Computed values

Ru(0001) (clean surface), reaction [C2H3O2]* + Hf(NEtMe)4 → NEtMe* + [C2H3O2]Hf(NEtMe)3* (Hf(NEtMe)4 = tetrakis(ethylmethylamido)hafnium) at a full inhibitor layer of acetic acid (bound by AcOH → C2H3O2* + ½ H2; 7.6 per nm²), less one molecule per cell,, A = 1.57 nm² per cell by optB88-vdW//r2SCAN+rVV10 (remark: not checked against measurements; from a constrained structure, not a true saddle) => E_TS − E(separated reactants) 2.23 eV, activation energy E_a referenced to the adsorbed state 3.17 eV
zinc-blende SiC (3C, F-43m) containing 4.5×10²⁰ P atoms/cm³ in place of 0.926% of the Si atoms, periodically repeated neutral dopants, lattice constants fixed at the undoped r2SCAN values, no SOC by r²SCAN (remark: not checked against measurements) => ΔE_V on doping (host-core aligned) -0.013 eV, unfolded spectral weight of the valence band maximum 99 %, P character of the VBM 0.2 %, conduction-band shift ΔE_c relative to the undoped crystal, aligned at the host cores -0.024 eV, retained spectral weight at the conduction band minimum (CBM) 99 %, P share of the CB edge 1.6 %
the aqueous conversion of [Sc(C5H7O2)(H2O)5]²⁺ (capped trigonal prismatic, singlet, ligand bound by 2 carbonyl O) to [Sc(C5H7O2)(H2O)4]²⁺ (octahedral, singlet, ligand bound by 2 carbonyl O), balanced by liquid water; ligand, in any protonation state: acetylacetonate by LC-ωPBE-D3(BJ)/SMD//B3LYP-D4 with no outer waters (remark: not checked against measurements) => standard free energy change ΔG° at 25 °C -9.6 kJ/mol
wurtzite GaN (No. 186), interstitial sodium (Naᵢ) diffusion, path: the lowest for long-range travel along one line, charge +1 by HSE (remark: not checked against measurements) => minimum eigenvalue of ΔP_ij = P_ij(saddle) − ⟨P_ij(ground state)⟩, averaged over orientations, P being the elastic dipole tensor (positive for expansion) -2.1 eV, ΔP_2 (ΔP_1 ≤ ΔP_2 ≤ ΔP_3), principal values of the saddle-point elastic dipole minus the orientation-averaged ground-state dipole, positive = expansive 9.8 eV, highest principal value of the activation elastic dipole tensor (saddle point minus orientation-averaged ground state, positive for expansion) 9.8 eV